ZrTa5C6 [C2/m] by r2SCAN (remark: metallic, and in good metals electrons carry most of the heat) => Wiedemann–Franz estimate of κe at T = 300 K 33 W m⁻¹ K⁻¹, ratio of bulk modulus to shear modulus 1.44, longitudinal acoustic velocity 6.89 km/s, transverse sound velocity 4.13 km/s, Debye-averaged speed of sound 4.57 km/s, θD 605 K, glass limit of κ_lat 1.7 W m⁻¹ K⁻¹
RbKSe5 [#8] by r2SCAN+rVV10 => Se–Se nearest-neighbor distance 2.37 Å, NN K–Se separation 3.37 Å, NN Rb–Se separation 3.39 Å